First-principles data

Calculations on a-Ge$_{24}$Si$_{16}$Sb$_{15}$Te$_{45}$ with r²SCAN with HSE06's shift (remark: a learned potential made the glass) yield a n at 1550 nm of 4.236.
Calculations on a-Ge$_{22}$Sb$_{20}$Te$_{33}$Se$_{25}$ with r²SCAN with HSE06's shift (remark: a learned potential made the glass) yield a n at 1550 nm of 3.982.